Simulation summary

r2SCAN meta-GGA run on O vacancy with added 2 H near the interface of SiO2 on the polar faces of 4H-SiC (model 3), 0.8 Å into the amorphous SiO2 from interface 1, the Si face (0001) of 4H-SiC against SiO2 (remark: one site in one model; a metastable level in HSE06; the same calculation in HSE06 missed its lab check) finished: trap energy E_T − E_V for the +2/+1 transition, with E_V of 4H-SiC = 0.93 eV
HISS run on vacant Si site near the interface of Al2O3 on 4H-SiC(0001), interface 1: Al2O3 on the (0001) Si-polar face of 4H-SiC, site 5.9 Å into the 4H-SiC, 4 C neighbours (remark: one site in one model; the defect moves or rebonds away from this site; the same calculation in HSE06 missed its lab check) finished: trap energy E_T − E_V for the +2/+1 transition, with E_V of 4H-SiC = 1.56 eV, trap energy E_T − E_V for the +1/0 transition, with E_V of 4H-SiC = 2.33 eV, trap energy E_T − E_V for the 0/-1 transition, with E_V of 4H-SiC = 1.98 eV